{"formula": "triclinic RbTiSeS₂", "sg": "#2", "xc": "r2SCAN with spin–orbit coupling", "valence-band spin-splitting energy [meV]": 0.00, "spin-splitting parameter α of the valence band [eV Å]": 0.00, "conduction-band spin splitting [meV]": 0.00, "k-linear conduction-band spin-splitting coefficient [eV Å]": 0.00}
{"formula": "Na4PdU3N8", "sg": "C2/m", "xc": "r2SCAN with spin–orbit coupling", "valence-band spin-splitting energy [meV]": 0.00, "spin-splitting parameter α of the valence band [eV Å]": 0.00, "conduction-band spin splitting [meV]": 0.00, "k-linear conduction-band spin-splitting coefficient [eV Å]": 0.00}
{"formula": "tetragonal YbY₂S₄", "sg": "#122", "xc": "r2SCAN with spin–orbit coupling", "valence-band spin-splitting energy [meV]": 0.00, "conduction-band spin splitting [meV]": 0.00}
{"formula": "lucabindiite (KAs₄O₆Cl)", "xc": "r2SCAN with spin–orbit coupling", "valence-band spin-splitting energy [meV]": 0.00, "spin-splitting parameter α of the valence band [eV Å]": 0.00, "conduction-band spin splitting [meV]": 0.00, "k-linear conduction-band spin-splitting coefficient [eV Å]": 0.00}
{"formula": "YAg2SbS4", "sg": "P2/m", "xc": "r2SCAN with spin–orbit coupling", "valence-band spin-splitting energy [meV]": 0.00, "spin-splitting parameter α of the valence band [eV Å]": 0.00, "conduction-band spin splitting [meV]": 0.00, "k-linear conduction-band spin-splitting coefficient [eV Å]": 0.00}
{"formula": "orthorhombic LaP₃O₉ (lanthanum metaphosphate)", "sg": "#20", "xc": "r2SCAN with spin–orbit coupling", "valence-band spin-splitting energy [meV]": 0.00, "conduction-band spin splitting [meV]": 2}
{"formula": "trigonal RbTl₃(SeO₄)₂", "sg": "#164", "xc": "r2SCAN with spin–orbit coupling", "valence-band spin-splitting energy [meV]": 0.00, "spin-splitting parameter α of the valence band [eV Å]": 0.00, "conduction-band spin splitting [meV]": 0.00, "k-linear conduction-band spin-splitting coefficient [eV Å]": 0.00}
{"formula": "C10H15ClN4OSZn", "sg": "P-1", "xc": "r2SCAN with spin–orbit coupling", "valence-band spin-splitting energy [meV]": 0.00, "spin-splitting parameter α of the valence band [eV Å]": 0.00, "conduction-band spin splitting [meV]": 0.00, "k-linear conduction-band spin-splitting coefficient [eV Å]": 0.00}